Calculated properties

[B3LYP-D4/C-PCM with no outer waters] [Ga(C₉H₆NO)(H₂O)₄]²⁺ in aqueous solution, octahedral, singlet, ligand bound by 1 phenolic O and 1 ring N; ligand, in any protonation state: 8-hydroxyquinolinate: bond length from Ga to the phenolic O of the ligand = 1.917 Å, bond length d(Ga–N) to the ligand's ring donor atom = 2.017 Å, r_min(Ga–O_water) = 2.022 Å, length of the longest gallium–water bond = 2.065 Å